SnInTe (space group R-3m) was studied in LDA, where its formation energy from the elements equals -0.20 eV per atom.

Sc3In2Al2N7 (space group R-3m) was studied in HSE06, where its formation energy from the elements equals -1.11 eV per atom.

Within PBEsol, Sn2CuIrMg4 (space group P-6m2) is found to have a formation energy from the elements of -0.27 eV per atom.

HfSi (hafnium monosilicide) (space group Cmcm) was studied in r²SCAN, where its formation energy from the elements equals -0.85 eV per atom. In the lab, HfSi (Pnma) shows a formation enthalpy of -142 kJ/mol (298 K).

Within PBEsol, LuSeF (space group P4/nmm) is found to have a formation energy from the elements of -2.77 eV per atom.

Within OFR2, Cu2PtTi (space group P4/mmm) is found to have a formation energy from the elements of -0.30 eV per atom.

Hf3PtAl3Si2 (space group P-62m) was studied in PBEsol, where its formation energy from the elements equals -0.75 eV per atom.

LaInF6 (space group Fm-3m) was studied in PBEsol, where its formation energy from the elements equals -3.28 eV per atom.

W5ZrN6 (space group P-3m1) was studied in rVV10 (remark: doubtful: it includes the strain energy of another functional's geometry), where its formation energy from the elements equals -0.09 eV per atom.

Within r²SCAN, NbTaTi2Ge2 (space group P-4m2) is found to have a formation energy from the elements of -0.52 eV per atom.

Within OFR2, SnInAgHf (space group Pmmm) is found to have a formation energy from the elements of -0.14 eV per atom.

Within PBEsol, BiAlO4 (space group Cmmm) is found to have a formation energy from the elements of -1.71 eV per atom.

Within optB88-vdW, Zn2RuY3 (space group P4/mmm) is found to have a formation energy from the elements of -0.44 eV per atom.

Sc4Se4TeS (space group C2/m) was studied in r²SCAN+rVV10, where its formation energy from the elements equals -1.89 eV per atom.

Within r²SCAN+SOC, Ga2B2As2PSb (space group P2) is found to have a formation energy from the elements of -0.01 eV per atom.

InGa5P3Bi3 (space group P3m1) was studied in r²SCAN+SOC, where its formation energy from the elements equals -0.09 eV per atom.

Within LDA, ScSnO2 (space group R-3m) is found to have a formation energy from the elements of -2.80 eV per atom.

Within mBEEF, Ti6LiAs2 (space group P-62m) is found to have a formation energy from the elements of -0.44 eV per atom.

Within r²SCAN, Cr2GaC (chromium gallium carbide) (space group R3m) is found to have a formation energy from the elements of -0.04 eV per atom.

AuPSeS (space group P1) was studied in r²SCAN+D3(BJ), where its formation energy from the elements equals -0.12 eV per atom.

Within LDA, TlSiTe3 (space group C2/m) (remark: doubtful: it includes the strain energy of another functional's geometry) is found to have a formation energy from the elements of -0.02 eV per atom.

Within PET-MAD-S 1.6 (machine-learned potential), Ti4GaAlN2 (space group P-6m2) is found to have a formation energy from the elements of -1.34 eV per atom.

Within PET-MAD-S 1.6 (machine-learned potential), Rh2MgCaN2 (space group Fmmm) is found to have a formation energy from the elements of -0.55 eV per atom.

Within PET-OMat-S (machine-learned potential), Y3Sc4N7 (space group R3m) is found to have a formation energy from the elements of -1.84 eV per atom.